{"formula": "the reaction CHCCC* → CCCC* + H* on Al/Ru-terminated RuAl(110)", "xc": "RPBE//rev-vdW-DF2", "remark": "not checked against measurements", "reaction energy E_rxn, non-interacting separate adsorbates [eV]": -0.01}
{"formula": "a-SiC:H (42 at.% H, Si40C44H60)", "case": "reaction Si-CH3 + H2S → Si-SH + CH4 of one molecule with one Si-CH3 bond, at one Si–C bond, 1.87 Å long, picked to give a low transition state, the attacked Si bound to 1 H and 3 C and the leaving C bound to 3 H and 1 Si at 107°, 112° and 114° to the bond", "xc": "r2SCAN on r2SCAN+rVV10 geometries", "remark": "the same calculation in r2SCAN+rVV10 missed its lab check on reaction energies; the glass is a bond-switching model", "overall reaction energy from the separated molecule and glass to the reacted glass and gaseous by-product (negative if exothermic) [eV]": -0.77}
{"formula": "otherwise unpassivated InN(10-10) surface", "case": "reaction OH* + H* → O* + H2(g) (elimination from an adsorbed fragment; the group's H leaves with the other site's H) at two bonded surface atoms (In-OH and N-H), 1.61 nm² supercell", "xc": "RPBE//r2SCAN+rVV10", "remark": "not checked against measurements; its electronic state is in doubt; the path's product lies well above the lowest; the surface rearranged as it relaxed", "reaction energy with products still adsorbed [eV]": 4.52, "E_des (product) [eV]": -0.04}
{"formula": "organosilicate glass (SiCOH) with one methyl group to three Si (modelled as Si30C10O55H30)", "case": "reaction Si-CH3 + H2S → Si-SH + CH4 of one molecule with one Si-CH3 bond, lowest found in a search over such bonds", "xc": "r2SCAN+rVV10", "remark": "this method missed its lab check on reaction energies; the glass is a bond-switching model", "overall reaction energy from the separated molecule and glass to the reacted glass and gaseous by-product (negative if exothermic) [eV]": -0.68}
{"formula": "the reaction CH3CH2OH* → CH2CH2OH* + H* on Mo(110) precovered with 5.3 Br per nm²", "case": "1.12 nm² cell", "xc": "rev-vdW-DF2", "remark": "not checked against measurements; the layer rearranges into a higher form than its reference, and a lower one may exist", "reaction energy E_rxn, non-interacting separate adsorbates [eV]": -0.04}
{"formula": "the reaction HCN* → CH* + N* on Ir(111) precovered with 3.9 N per nm²", "case": "1.03 nm² cell", "xc": "RPBE//rev-vdW-DF2", "remark": "not checked against measurements", "reaction energy E_rxn, non-interacting separate adsorbates [eV]": -0.12}
{"formula": "reaction Ni(Me-amd)2* + H* → Ni(Me-amd)* + HMe-amd* on Al-terminated NiAl(100)", "case": "HMe-amd: N,N'-dimethylacetamidine, Me-amd: N,N'-dimethylacetamidinate", "xc": "optB88-vdW//rev-vdW-DF2", "remark": "this method puts whole depositions too far uphill", "reaction energy E_rxn, non-interacting separate adsorbates [eV]": -0.65}
{"formula": "H loss from Si3H8* to form SiH3SiH2SiH2* and H* on the Si-terminated (111) facet of C54-type TiSi2 already bearing 5.9 I adatoms per nm²", "case": "supercell area of 1.36 nm²", "xc": "optB88-vdW//rev-vdW-DF2", "remark": "not checked against measurements; it may split as it lands; the surface itself rearranges; an adsorbed state may be short-lived; the layer has a lower arrangement that the search missed", "reaction energy E_rxn, non-interacting separate adsorbates [eV]": -0.15}
{"formula": "the reaction Al(acac)(CH3)2* → Al(acac)(CH3)* + CH3* on Al-terminated Ni2Al3(10-11)", "case": "acac: acetylacetonate", "xc": "RPBE//rev-vdW-DF2", "remark": "this method puts whole depositions too far uphill", "reaction energy E_rxn, non-interacting separate adsorbates [eV]": -0.52}
{"formula": "splitting of SiH2SiH* into SiH2* + SiH* on the mixed cobalt/silicon-terminated CoSi2(110) surface", "xc": "RPBE//rev-vdW-DF2", "remark": "not checked against measurements", "reaction energy E_rxn, non-interacting separate adsorbates [eV]": -0.01}
{"formula": "decomposition of adsorbed SiF2I to adsorbed SiFI and adsorbed F on silicon-terminated HfSi(210) (indexed with b < c < a)", "xc": "r2SCAN+rVV10//rev-vdW-DF2", "remark": "not checked against measurements", "reaction energy E_rxn, non-interacting separate adsorbates [eV]": 0.09}
{"formula": "otherwise adsorbate-free Si(001)(2×1) whose topmost atomic layer is Ge", "case": "reaction SiHCl* → SiH* + Cl* (decomposition of an adsorbed fragment; the group's Cl moves to a surface Ge atom that is two bonds from its site) bridging the two atoms of one dimer (Ge and Ge), cell area 2.36 nm²", "xc": "HSE06-D3(BJ)//r2SCAN+rVV10", "remark": "not checked against measurements; other bonds change too", "total-energy change on reaction [eV]": 0.52}
{"formula": "Si(100)-(2×1) slab fully F-capped at the dimers, one F per dimer atom", "case": "etch step (*Si)2(*SiF)SiF + F(g) → (*Si)2SiF2 + *SiF• (F• breaking the Si-Si dimer bond), 1.18 nm² supercell", "xc": "HSE06-D3(BJ)//r2SCAN+rVV10 with a CCSD(T) cluster correction", "remark": "not checked against measurements", "energy change from the separated reactants to the product [eV]": -3.90}
{"formula": "(10-10) surface of β-Si3N4 terminated by NH2 (4.5 nm⁻²) and NH (4.5 nm⁻²)", "case": "etch step (*N)SiF3 + H2O(g) → *NH + SiF3(OH)(g) (H2O breaking the last Si-N back bond; once the site has reacted with 2 HF; the site also has a dative bond to *NH2), cell area 1.32 nm²", "xc": "HSE06-D3(BJ)//r2SCAN+rVV10", "remark": "not checked against measurements; the by-product is still bonded", "reaction energy from separated reactants to adsorbed products [eV]": -1.02, "energy required to desorb the volatile reaction product [eV]": 1.10}
{"formula": "amorphous Si2N2O with 1.7 NH2, 3.4 OH and 3.4 NH per nm²", "case": "etch step (*O)Si(OH)3 + H2O(g) → *OH + Si(OH)4(g) (H2O breaking the last Si-O back bond, with a neighbouring group of the surface as the proton's relay; once the site has reacted with 2 H2O), at the Si that starts bonded to O at 1.62, O at 1.62, O at 1.63 and O at 1.63 Å, whose 1.62 Å bond breaks, 1.18 nm² cell", "xc": "RPBE//r2SCAN+rVV10", "remark": "not checked against measurements; its edge-sharing tetrahedra may be unusually reactive; one patch of a glass that a learned potential made; one site of one small amorphous model; the surface is metastable, as it has a lower form", "reaction energy from separated reactants to separated products [eV]": 0.35, "reaction energy from separated reactants to adsorbed products [eV]": 0.14, "energy required to desorb the volatile reaction product [eV]": 0.21}
{"formula": "InGaZnO4 (amorphous)", "case": "reaction Ga-O + NH3 → Ga-NH2 + H-O of one molecule with one Ga-O bond, at one typical 1.84 Å bond of the attacked GaO4 unit, leaving O shared by 2 Ga and 1 Zn, its other bonds at 115° and 122° to this one", "xc": "rev-vdW-DF2 on r2SCAN+rVV10 geometries", "remark": "the same calculation in r2SCAN+rVV10 missed its lab check on reaction energies; a learned potential made the glass; other bonds change too; the search is unsure in glasses with a metal; the attacked bond doesn't fully break; includes a lasting rearrangement of the glass", "reaction energy relative to the gas-phase molecule and the pristine glass (negative = exothermic) [eV]": 1.83}
{"formula": "the reaction Zn(C2H5)2* + WCl6* → Zn(C2H5)2Cl* + WCl5* on W(110)", "xc": "r2SCAN+rVV10//rev-vdW-DF2", "remark": "this method puts whole depositions too far uphill; a bond is so stretched that an adsorbate may be little more than its pieces", "reaction energy E_rxn, non-interacting separate adsorbates [eV]": -2.17}
{"formula": "carbon-depositing step CC(O)CHC(O)O* → OC(O)CHCO* + C* on the (100) face of rhodium", "xc": "RPBE//rev-vdW-DF2", "remark": "not checked against measurements", "reaction energy E_rxn, non-interacting separate adsorbates [eV]": -0.64}
{"formula": "adsorbate-free Ge(100) reconstructed p(2×2) with buckled dimers", "case": "reaction SiH3* → SiH2* + H* (further dissociation; following SiH3(NiPr2) → SiH3* + NiPr2*; the grafted Si is bonded to one Ge of the surface), 1.28 nm² supercell", "xc": "HSE06-D3(BJ)//r2SCAN+rVV10", "remark": "not checked against measurements; a state may be no true minimum", "energy of the products relative to the reactants [eV]": 0.36}
{"formula": "CH2C(O)CHCO* dissociation into CH2C(CH)O* and CO* on Pt(111)", "xc": "r2SCAN+rVV10//rev-vdW-DF2", "remark": "not checked against measurements", "reaction energy E_rxn, non-interacting separate adsorbates [eV]": -0.47}
{"formula": "reaction SiH2I2* → SiHI2* + H* on Si-terminated tetragonal MoSi2(112) precovered with 1.8 C6H6 per nm²", "case": "supercell area of 1.65 nm²", "xc": "optB88-vdW//rev-vdW-DF2", "remark": "not checked against measurements; an adsorbed state may be short-lived", "reaction energy E_rxn, non-interacting separate adsorbates [eV]": -0.90}
{"formula": "GaN(0001) with three F for every four top Ga atoms", "case": "etch step *GaF2 + HF(g) → *GaF2-F + H (on 1 N) (HF splitting its H-F bond), 1.05 nm² supercell", "xc": "rev-vdW-DF2//r2SCAN+rVV10", "remark": "not checked against measurements; other bonds change too; the polar slab has an unscreened field; the product isn't quite the equation's", "energy change from the separated reactants to the product [eV]": -0.10}
{"formula": "(100) HfF4 surface", "case": "ligand transfer F* + TiCl4 → Cl* + TiFCl3, which hands Cl to a top Hf atom (originally bonded to 6 F; already with 2 Cl in place of as many F), 1.52 nm² supercell", "xc": "HSE06-D3(BJ)//r2SCAN+rVV10", "remark": "not checked against measurements; other bonds change too", "reaction energy from the separated reactants to the separated products [eV]": 0.63, "reaction energy from the separated reactants to the adsorbed products, before desorption [eV]": -0.48, "reaction energy of the product desorption step [eV]": 1.10}
{"formula": "the reaction SiH2I2* → SiHI2* + H* on Ni-terminated δ-Ni2Si(100) (axes b < a < c) precovered with 2.9 CH2CHCH2 per nm²", "case": "1.05 nm² cell", "xc": "optB88-vdW//rev-vdW-DF2", "remark": "not checked against measurements; the layer rearranges into a higher form than its reference, and a lower one may exist; it may split as it lands", "reaction energy E_rxn, non-interacting separate adsorbates [eV]": -0.32}